Calculated properties

HSE06 hybrid DFT run on Ba1 Ca2 F1 Ga1 O4 (I4/mcm, No. 140) finished: theoretical Eg = 5.90 eV
DFT (PBEsol) run on FePt2Zn intermetallic (Pmmm, No. 47), collinear up-up-down state finished: theoretical Eg = 0.00 eV
DFT-LDA run on silver thulium selenide AgTmSe2 (R-3m, No. 166) finished: theoretical Eg = 0.00 eV
r²SCAN0 run on strontium lithium antimonide SrLiSb (P63/mmc, No. 194) finished: theoretical Eg = 2.25 eV
r2SCAN meta-GGA run on Rb3ReO4 (Imm2) finished: theoretical Eg = 2.11 eV
DFT-LDA run on Ge1 Sb1 Ta6 (Pm-3, No. 200) finished: theoretical Eg = 0.00 eV
DFT-LDA run on niobium tungsten selenide NbWSe5 (P21/m, No. 11) finished: theoretical Eg = 0.00 eV
HSE06 hybrid DFT run on Bi2AlS4I (C2/m), +2% biaxial strain in the (001) plane, other dimensions held finished: theoretical Eg = 2.09 eV
HSE06@PBE run on indium tungsten oxide In6WO12 (R-3, No. 148), uniaxial strain ε = +3.6% along [0001] finished: theoretical Eg = 3.39 eV
HSE06 hybrid DFT run on Pt3Hg5 intermetallic (Cmmm, No. 65) finished: theoretical Eg = 0.00 eV
DFT-LDA run on strontium molybdenum oxide Sr3MoO6 (C2/m, No. 12) finished: theoretical Eg = 2.11 eV
r²SCAN+rVV10 run on TaRh (P4/nmm) finished: theoretical Eg = 0.00 eV; vs measured: TaRh (phase not stated): band gap = 0 eV (a metal, no gap)
HSE06 hybrid DFT run on C7 Si4 Ti3 (R3m, No. 160), pressurized to 3 GPa finished: theoretical Eg = 1.51 eV
GW (G₀W₀@PBEsol) run on Ga1 In1 S1 Te1 (Cm, No. 8), Cm-type order, 50% pairs of dissimilar atoms finished: theoretical Eg = 0.81 eV
DFT-LDA run on magnesium lead zinc sulfide MgPb2ZnS4 (I-4, No. 82), pressurized to 4 GPa finished: theoretical Eg = 0.96 eV
HSE06 hybrid DFT run on Cd3 S2 Se1 (R3m, No. 160) finished: theoretical Eg = 1.71 eV